| Crystal | Symmetry | Case | Method | Remark | Work function change relative to the clean surface [eV] |
|---|---|---|---|---|---|
| Cu | Fm-3m, No. 225 | silicon as a solute on the (100) face, unreconstructed, with the step along [011], on the vicinal (9 -1 1) surface with terraces 11.4 Å wide, one Si per 7.6 Å of step, with Si attached to the step as an adatom | PBEsol | converged only to about 0.04 eV | 0.06 |
| Mo | Im-3m, No. 229 | cobalt as a solute on the (110) face, unreconstructed, with the step along [1-11], on the vicinal (5 4 -1) surface with terraces 11.5 Å wide, one Co per 8.1 Å of step, with Co as an adatom on the terrace | PBEsol | converged only to about 0.04 eV | -0.15 |
| Ru | P6_3/mmc, No. 194 | adsorbed Cl* on the (0001) facet, unreconstructed, with the B step (close-packed, with a triangular microfacet), on the vicinal (01-19) surface with terraces 10.5 Å wide on average, between A and B steps in turn, one Cl per 8.1 Å of step, with Cl in the terrace's middle, in an fcc hollow, bonded to 3 Ru of the terrace | PBEsol | converged only to about 0.04 eV | -0.08 |